| Crystal | Space group | Functional | Unscreened free-electron (Drude) plasma energy [eV] | Minimum unscreened plasma energy over polarizations [eV] | Solar absorptivity of the opaque material [%] | Fraction of daylight transmitted by a 10-nm-thick film [%] | Spectral extent of optical hyperbolicity [eV] | Mean interband ε″ (800–2500 nm) |
|---|---|---|---|---|---|---|---|---|
| Nb₂P₅ | Pnma | r²SCAN | 2.51 | 2.44 | 55 | 25 | 0.00 | 15 |